Simulation summary

formula & symmetry & system & method & softest optical mode frequency at q = 0 (negative if unstable) [cm^-1] \\
\hline
SnTi$_{2}$ & P6$_{3}$/mmc, #194 & +3% biaxial strain in (0001), no Poisson relaxation & r2SCAN & 88.73 \\